Computed values

With HSE06, we obtain for a near-interface O vacancy complexed with 2 H atoms at o-Hf0.5Zr0.5O2(100)/a-SiO2 (1.8 Å into the orthorhombic Hf0.5Zr0.5O2 from interface 1) (remark: one site in one model; a metastable level; this method missed its lab check) an ε(+1/0) − E_VBM (orthorhombic Hf0.5Zr0.5O2) of 1.76 eV.

Calculations on an interface-adjacent O vacancy for o-Hf0.5Zr0.5O2(100) on a-Al2O3 (0.1 Å into the amorphous Al2O3 from interface 2, at a site bonded to 2 Al + 1 Hf + 1 Zr) with r²SCAN (remark: one site in one model; a metastable level in HSE06; a lower structure may be missing; the same calculation in HSE06 missed its lab check) yield an ε(+2/+1) − E_VBM (orthorhombic Hf0.5Zr0.5O2) of 3.58 eV.